Simulation summary

Compound, Space group, Case, Functional, Result
cubic Ba6 Pd1 Sr2, #225, -, r2SCAN+rVV10, density 3.58 g/cc; E_coh 2.55 eV atom⁻¹; D(EF) 0.895 per eV per atom
RbSbF4, Ama2, (010) surface, r2SCAN, γ_surf 0.1 J m⁻²
monoclinic O6 Sn1 Ti1 Tl4, #14, -, r2SCAN+U, density 8.77 g/cc; energy relative to competing phases 36 meV/atom
MgAl2SiAs4, Pmc21, -, G0W0 with spin-orbit coupling, calculated E_gap 2.5 eV